Simulation summary

r²SCAN predicts that an O atom (bonded to 1 In, 2 Ga and 1 Zn; 3.68 Å from the defect) at interstitial H (charge +1; as a hydroxyl; nearest metals In at 2.6 Å, Zn at 2.6 Å, In at 2.6 Å, Ga at 2.7 Å and Zn at 2.9 Å) in amorphous phase of InGaZnO4 (3 K/ps quench) (remark: not checked against measurements; a learned potential made the glass; includes a lasting rearrangement of the glass; without the cell's charged background, about 0.2 eV higher per unit of positive charge; with the core hole its sign may differ) has an initial-state O 1s core-level binding energy shift relative to the O average in the defect-free film of 0.27 eV and an initial-state ΔBE(O 1s) vs. the same atom without the defect of 0.14 eV.